Calculated properties

At the HISS level, the tetragonal MgSc₃Au₂ (110) surface [P4/mmm, #123] (9.7 Å film) shows a work function of 3.87 eV.